{"formula": "a-InGaZnO4", "case": "Ga atom (bonded to 4 O; 3.49 Å from the defect) at an O vacancy holding one H (charge +1; as H on metal; the missing O was bonded to 1 Ga and 3 Zn; nearest metals Zn at 1.8 Å, Zn at 1.9 Å, Zn at 2.6 Å, Ga at 3.0 Å and In at 3.4 Å)", "xc": "LAK on r2SCAN geometries", "remark": "such values missed their lab check; a learned potential made the glass", "⁷¹Ga quadrupole coupling constant (C_Q) [MHz]": -11.1}